bare (001) surface of C54-TiSi2, surface Ti atom (bonded to H and 8 Si, and to C and Ga of the adsorbate; 0.1 Å above the adsorbate-free surface's top heavy atom) beside intact adsorbed GaEt3, surface concentration Γ = 0.64 nm⁻² by r2SCAN on r2SCAN+rVV10 geometries (remark: the thin slab distorts; the surface is metastable, as it has a lower form; at best metastable, as a reacted form is lower) → ground-state Bader charge of Ti 1.32 e, net Bader charge of the core-ionized titanium atom, core-hole charge included 0.91 e